Formula & Symmetry & Case & Theory & Lowest optical phonon frequency at Γ (imaginary shown as negative) [1/cm] \\
\hline
Heusler TaRu2Al & Fm-3m & - & MACE-MPA-0 (machine-learned potential) & 177.6 \\
ordered HgSe$_{0.4}$Te$_{0.6}$ & R3m & - & Stillinger-Weber (force field) & 22.61 \\
ordered In$_{0.5}$Al$_{0.5}$Sb & P-4m2 & -1.5% (001) biaxial strain & DFT-PBE & 39.02 \\
CuS & P4$_2$/mmc & - & PET-OMAD-S (machine-learned potential) & 117.3 \\
Ca$_2$NbSnO$_6$ & P4/mmm & - & SevenNet-l3i5 (machine-learned potential) & -131.6 \\
ordered Sc$_{0.5}$In$_{0.5}$N & R-3m & -0.75% (0001) biaxial strain & DFT-PBEsol & 135.9 \\
ordered Si$_{0.5}$Ge$_{0.5}$ & R3m & - & DFT-PBEsol & 82.26 \\
HfPtS2Te2 & Cm & - & PET-MAD-S 1.6 (machine-learned potential) & 48.02 \\